Computed values

bare α-Al2O3(0001), surface Al atom (bonded to 3 O, and to O of the adsorbate; 0.3 Å above the adsorbate-free surface's top heavy atom) beside intact adsorbed COS, coverage 0.73 per nm²
functional: r²SCAN on r²SCAN+rVV10 geometries
Bader charge of Al (ground state): 2.48 e
Bader charge of Al (with the core hole, counting its charge): 2.95 e

α-cristobalite SiO2(101) surface with 4.9 OCH3 groups per nm², Al atom (in CH3AlCl; bonded to C and Cl, and to 2 O of the surface) of reacted AlMe2Cl (split into CH3AlCl (on O) and C2H6 (with CH3 from the slab, with no bond to the surface)), surface concentration Γ = 0.61 nm⁻²
functional: r²SCAN on r²SCAN+rVV10 geometries
remark: other products may be lower
Bader charge of Al (ground state): 2.40 e
Bader charge of Al (with the core hole, counting its charge): 2.66 e
adsorbate's gain of Bader electrons with the core hole (which overstates the charge transfer): 0.22

adsorbate-free Al (111) facet, surface Al atom (bonded to 9 Al, and to O of the adsorbate; 0.2 Å above the adsorbate-free surface's top heavy atom; one of 2 alike) beside intact adsorbed hexafluoroacetylacetone (enol), surface concentration Γ = 0.91 nm⁻²
functional: r²SCAN on r²SCAN+rVV10 geometries
Bader charge of Al (ground state): 0.77 e
Bader charge of Al (with the core hole, counting its charge): -0.45 e
range of the initial-state Al 2p3/2 shifts over the like atoms (highest less lowest): 0.32 eV

Al_i in amorphous GeSe, for q = +2, averaged over cells with only the lowest-energy site of each counted
functional: r2SCAN meta-GGA
remark: a learned potential made the glass; charge or spin leaves the guest in some cells
Bader charge of Al: 2.20 e
net spin moment: 1 μB

wurtzite AlN (P63mc), Ga on Al's site next to Zn on Al's site, charge -1
functional: r2SCAN meta-GGA
Bader charge of Al (one atom 3.8 Å from the defect's centre): 2.41 e
Bader charge of Al (mean over 2 atoms 4.4 Å from the defect's centre): 2.41 e